Simulation summary

1. NaIrS<sub>2</sub> (R3m, no. 160): DFT-PBEsol (remark: doubtful) static dielectric constant 13
2. BaGeAs2O8 (C2/m), -2% biaxial strain in the (001) plane: DFT (r2SCAN) static dielectric constant 9
3. anticotunnite Li<sub>2</sub>S: r²SCAN+D3(BJ) static dielectric constant 12
4. Ti<sub>2</sub>N<sub>2</sub>O (I4/mmm, no. 139): DFT-PBEsol (remark: doubtful) static dielectric constant 32
5. BeCdSi<sub>2</sub>As<sub>4</sub> (I-4, no. 82): DFT-PBEsol (remark: doubtful) static dielectric constant 14
6. LaCuOTe (P4/nmm, no. 129): r²SCAN+D3(BJ)-ATM static dielectric constant 19
7. RbMgZnBO3Br2 (R3): DFT (r2SCAN) static dielectric constant 4
8. GaAl<sub>3</sub>N<sub>4</sub> (Pmn2<sub>1</sub>, no. 31): r²SCAN+D3(BJ)-ATM static dielectric constant 8
9. RbScIn<sub>2</sub>I<sub>6</sub> (R3, no. 146): DFT (r2SCAN) static dielectric constant 12
10. Na2SrSnBr6 (R3), on the lattice of Na2CaSnBr6: DFT (r2SCAN) static dielectric constant 9
11. SrAl2Ge2O8 (P-3): DFT-PBEsol static dielectric constant 8
12. ScBiO<sub>3</sub> (Cc, no. 9), (100) in-plane biaxial strain of +1.5%: DFT (r2SCAN) static dielectric constant 34